Computed values

Compound; Space group; System; Functional; γ_surf [J/m²]
L12 TiIr3; Pm-3m; (221) surface; DFT (r2SCAN); 3.0
hexagonal ReB2; P63/mmc; (10-11) surface; DFT (PBE); 3.7
YNi2Ga2; I4/mmm, tetragonal; (001) surface; DFT (r2SCAN); 1.4
Au7Cd; P-6m2; (10-11) surface; DFT (r2SCAN); 1.0
Ni2ZnAl2; P-3m1, trigonal; (01-11) surface, treated as non-magnetic; DFT (r2SCAN); 1.7
Mn3AuN; Pm-3m, cubic; (100) surface; DFT (r2SCAN); 1.5
NbMoIr2; Pmm2, orthorhombic; (001) surface; DFT (r2SCAN); 2.3
ditantalum silicide (Ta2Si); I4/mcm, tetragonal; (101) surface; DFT (r2SCAN); 2.8